formula	space group	method	result
(101̄0)-oriented PtAg surface	P6̄m2, No. 187	r²SCAN	E_surf 1.3 J/m^2
VP₄	C2/c, No. 15	r²SCAN	total magnetic moment per atom 0.0 Bohr magnetons per atom
MgBeP2S6	P-31c	MPB, on r2SCAN with the gap of HSE06	lower wavelength bound of a waveguide's anomalous-dispersion regime 592 nm
(331)-oriented AuGa₂ surface	Fm3̄m, No. 225	r²SCAN	electron work function 4.4 eV
Mg2ReNi6H9	P-31m	r²SCAN	shear elastic modulus 47 GPa; Young's modulus E 129 GPa
pyrochlore Pt₂In₂O₇	-	HSE	calculated energy band gap 3.8 eV
(101̄0)-oriented MgZn₄S₅ surface	P3m1, No. 156	r²SCAN	E_surf 0.5 J/m^2
Mg₃InP₃	R3m, No. 160	HSE	calculated energy band gap 1.9 eV
B₃ON₂F	Pmmn, No. 59	HSE	calculated direct band gap 6.51 eV
YCuO2	P-6m2	r2SCAN+U	average volume per atom 15 Å3/atom
InSn3As	Imm2	r2SCAN+rVV10	heat of formation -0.1 eV/atom
LuAu₃Ga₂O₆	P6₃/mcm, No. 193	r²SCAN	shear elastic modulus 48 GPa; Young's modulus E 131 GPa